Calculated properties

Within r2SCAN shifted to the HSE06 gap, Sr3CaPtO6 (R-3c) is found to have a refractive index at 589 nm (across c) of 2.05 and a refractive index at 589 nm (along c) of 2.11.
Li6CrCl8 (I4/mmm) was studied in r2SCAN+U shifted to the HSE06 gap, where its refractive index at 589 nm (across c) equals 1.72 and its refractive index at 589 nm (along c) equals 1.71.
Within r2SCAN shifted to the HSE06 gap, K2C5O9N8 (P-1) is found to have a refractive index at 589 nm (at 16° from b) of 1.69, a refractive index at 589 nm (at 24° from a) of 1.95 and a refractive index at 589 nm (at 15° from c) of 2.00.
Rb2Tl2PbCl6 (C2/m) was studied in r2SCAN shifted to the HSE06 gap + SOC, where its refractive index at 589 nm (at 33° from c) equals 1.90, its refractive index at 589 nm (at 53° from a) equals 1.95 and its refractive index at 589 nm (along b) equals 1.96.
AgRhF7 (Pnma) was studied in r2SCAN shifted to the HSE06 gap, where its refractive index at 589 nm (along a) equals 3.38, its refractive index at 589 nm (along b) equals 2.37 and its refractive index at 589 nm (along c) equals 2.81.
2-MnP4 was studied in r2SCAN shifted to the HSE06 gap, where its refractive index at 589 nm (at 43° from b) equals 4.12, its refractive index at 589 nm (at 15° from c) equals 4.33 and its refractive index at 589 nm (at 53° from b) equals 4.59.
Experimentally, MoO3 (Pnma) has a refractive index of 2.3. Within r2SCAN+rVV10 shifted to the HSE06 gap, MoO3 (Pc) is found to have a refractive index at 589 nm (at 36° from c) of 2.29, a refractive index at 589 nm (along b) of 2.61 and a refractive index at 589 nm (at 36° from a) of 2.63.
ZrV3O9 (Cc) was studied in r2SCAN+U shifted to the HSE06 gap, where its refractive index at 589 nm (at 5° from a) equals 2.26, its refractive index at 589 nm (along b) equals 2.63 and its refractive index at 589 nm (nearly perpendicular to the ab plane) equals 2.79.